DFT results

Ba1 Mn1 O6 Sr1 W1 in F-43m, cubic by PBEsol (remark: doubtful: the cell and its end members may not have kept one structure) -> Ba<sub>2</sub>MnWO<sub>6</sub>–Sr<sub>2</sub>MnWO<sub>6</sub> mixing energy (Fm-3m endmembers as reference) 12.58 meV atom⁻¹